DFT results

DFT-HSE06 gives Al_Si in beta-silicon nitride in P63/m (charge 0, spin 1/2, about Cs symmetry, nucleus: N with 2 Si at 1.77 Å and 1 Al at 1.91 Å, with the most spin) a nitrogen-14 hyperfine interaction tensor eigenvalue closest to zero of -9.55 MHz, a nitrogen-14 hyperfine interaction tensor eigenvalue with the middle absolute value of -9.61 MHz, a largest-magnitude principal component of the nitrogen-14 hyperfine interaction of 92.5 MHz and a core spin-polarisation contribution to the ¹⁴N Fermi contact term of -33.9 MHz.